Calculations on ZrAuTl (F-43m) with r2SCAN yield a total (electronic + ionic) dielectric constant of 26.

With a learned potential, quasi-harmonic to first order, on a structure that the potential relaxed and DFT didn't, we obtain for D022 titanium trialuminide an average linear thermal expansion coefficient at 300 K (machine-learning potential) of 11.5 10⁻⁶/K, an average coefficient of linear thermal expansion between 300 and 1000 K from a machine-learned interatomic potential of 12.6 10⁻⁶/K, a MLIP-predicted mode-averaged Gruneisen parameter at T = 300 K of 1.59, a (∂P/∂T)_V at 300 K from a machine-learned interatomic potential of 3.67 MPa/K, an αa(300 K) from a machine-learned interatomic potential of 11.0 10⁻⁶/K and a linear thermal expansion coefficient along the b axis at 300 K from a machine-learned potential of 11.0 10⁻⁶/K. In the lab, it shows a linear thermal expansion coefficient of 10.65 10⁻⁶/K (293 to 1143 K) and a linear thermal expansion coefficient of 14 10⁻⁶/K.

Calculations on AlB2-type titanium diboride (P6/mmm) with r2SCAN yield a hyperbolic window width ΔE of 0.00 eV, a C* of 5, a color coordinate L* of 79, an a* of 0.00, a CIELAB b* of 5 and a smallest principal plasma frequency ħω_p of 3.55 eV.

With r2SCAN, we obtain for TbAl3(BO3)4 (R32) a calculated density of 4.38 g/cc and an energy above the convex hull of competing phases of -12 meV/atom.

Calculations on B2BeS4 (I-42m) with r2SCAN yield a calculated density of 2.70 g/cc, an energy above the convex hull of competing phases of 90 meV/atom and a crystal binding energy relative to isolated atoms of 4.61 eV per atom.

With r²SCAN+rVV10, we obtain for HgI4 (P-4m2) a median-to-maximum ratio of the plasma frequencies along the three principal axes of 1.

With PBEsol, we obtain for Heusler AgAuZn2 a PBEsol (∂P/∂T)_V at 300 K of 8.02 MPa/K and a bulk modulus times the square of the mean linear thermal expansion coefficient at 300 K (PBEsol) of 52.3 J/(m³ K²).

Calculations on LaThBe4C4 (lanthanum thorium beryllium carbide) (P4/mmm) with isotropic Eliashberg theory in PBEsol yield an isotropic Migdal–Eliashberg critical temperature of 3.9 K.

With r2SCAN, we obtain for Re6CoGe (rhenium cobalt germanide) (P-6m2) an atomic volume of 14 A^3/atom.

With r²SCAN+rVV10, we obtain for C2H2I2 (P21/c) an atomic volume of 21 A^3/atom.

Calculations on sodium azide (NaN3) (Immm) with HSE06 yield a heat of formation of 0.0 eV per atom. Measurements on NaN3 (R-3m) find a formation enthalpy of 0.0562 eV/atom (298.15 K).

Calculations on cubic niobium(III) nitride with r²SCAN+rVV10 yield a calculated density of 8.32 g/cc, a crystal binding energy relative to isolated atoms of 6.97 eV per atom and a DOS at the Fermi level of 0.422 per eV per atom. In the lab, it shows a density of 8.4 g/cm³ (fcc, 298 K) and a cohesive energy of 7.49 eV per atom (NaCl type).

With r2SCAN, we obtain for L12 HgTi3 a heat of formation of -0.1 eV per atom.

Calculations on ZnF2 (I4/m) (temperature: 300) with Boltzmann equation in PET-MAD (on a structure that the potential relaxed and DFT didn't) yield a mean free path above which phonons carry half of the heat at 300 K (Boltzmann transport, machine-learned potential) of 13.7 nm.

Calculations on KLiCdO2 (P21/c) with Pollmann-Büttner model on r²SCAN+rVV10, with the ions' screening yield a direct-exciton EB with ionic screening included of 0.1311 eV and a radius of the direct exciton with lattice screening of 7.2 Å.

With r2SCAN, we obtain for SrLa2Cd2H2 (I4/mmm) (wavelength: 633, thickness: 10) a C* of 7, a fraction of incident solar radiation absorbed by a flat surface of 48 %, a light transmittance τv for a 10-nm-thick layer of 36 % and a hyperbolic window width ΔE of 0.00 eV.